With HSE06, we obtain for Nb on Si's site in 4H-SiC [P63mc] (4H polytype, quasi-cubic (k) Si site, charge +1) (remark: from a small supercell, whose images affect the defect strongly) an on-site force constant of Nb (softest direction) of 26.1 eV/Å², an on-site force constant of Nb (intermediate direction) of 32.2 eV/Å² and an on-site force constant of Nb (stiffest direction) of 32.2 eV/Å². With HSE06, we obtain for the Nb_Si defect in Si (defect charge +1, Nb relaxes away from the ideal site) (remark: from a small supercell, whose images affect the defect strongly) an on-site force constant of Nb (softest direction) of 7.3 eV/Å², an on-site force constant of Nb (intermediate direction) of 17.7 eV/Å² and an on-site force constant of Nb (stiffest direction) of 17.7 eV/Å². With r2SCAN, we obtain for Nb on Ga's site in ZnInGaO4 [R3m] (ordered model, charge +2) an on-site force constant of Nb (softest direction) of 28.9 eV/Å², an on-site force constant of Nb (intermediate direction) of 41.4 eV/Å² and an on-site force constant of Nb (stiffest direction) of 41.4 eV/Å².